Simulation summary

Experimentally, Ga0.75In0.25Sb (alloy, F-43m) has a band gap of 0.5 eV (polycrystal, 300 K, electrical and optical). When Ga3InSb4 (P3m1, #156) is calculated with LDA, the calculated band-gap energy is 0.0 eV.